Computed values

| Compound | Space group | Functional | Remark | Formation enthalpy [eV/atom] |
|---|---|---|---|---|
| PbCd4Se5 | Imm2 | PET-MAD-S 1.6+D3(BJ) (machine-learned potential) | - | -0.66 |
| tetragonal Ag2BaP2 | I4/mmm, tetragonal | rSCAN | doubtful: it includes the strain energy of another functional's geometry | -0.51 |
| tetragonal Cd4HgSeTe4 | I-4, tetragonal | rev-vdW-DF2 | doubtful: it includes the strain energy of another functional's geometry | -0.35 |
| trigonal Be4Hg2S3Se3 | P3m1, trigonal | HSE | - | -0.69 |
| rhombohedral BaLaTe2 | R-3m, rhombohedral | vdW-DF-cx | - | -1.73 |
| rhombohedral LiSe2Y | R3m, rhombohedral | RPA@r2SCAN | - | -1.91 |
| triclinic Br2PdSe6 | P-1, triclinic | rVV10 | - | -0.21 |
| tetragonal AuCuGa4 | P4/mmm, tetragonal | r²SCAN | - | -0.16 |
| KGaSe2 | I-42d | HSE | - | -1.05 |
| hexagonal Ga5Pd | P-62m, hexagonal | GGA-PBEsol | - | -0.15 |
| cubic GaNi4Sc | F-43m, cubic | N12 | - | -0.49 |
| monoclinic SnSrTe2 | Cm, monoclinic | HSE | - | -1.10 |
| orthorhombic Hg3STe2 | Cmc21, orthorhombic | SG4 | - | -0.11 |
| tetragonal Al4Ga | I4/m, tetragonal | r²SCAN | - | 0.04 |
| rhombohedral Ca2LaNbO6 | R3, rhombohedral | r2SCAN+rVV10 | - | -3.35 |
| Ti3IrRhIn3 | P-6 | BEEF-vdW | - | -0.45 |
| tetragonal MgPt2ScY | I-4m2, tetragonal | revTPSS | doubtful: it includes the strain energy of another functional's geometry | -0.84 |
| trigonal BaMoO6P | P312, trigonal | HSE | not the ground state | -2.30 |
| LiYS2 | I41/amd | PET-MAD-S 1.6+D3(BJ) (machine-learned potential) | - | -2.23 |
| tetragonal Be4CdTe5 | I-4m2, tetragonal | GGA-PBEsol | - | -0.32 |
| hexagonal GaInSe3 | P63/mmc, hexagonal | MACE-MPA-0 (machine-learned potential) | - | -0.41 |
| monoclinic Cd4S3SeTe2Zn2 | C2, monoclinic | r²SCAN | - | -0.71 |
| rhombohedral AlInS3 | R32, rhombohedral | r²SCAN | - | -0.97 |
| rhombohedral B2GeO6Pb | R-3, rhombohedral | GGA-PBEsol | - | -2.01 |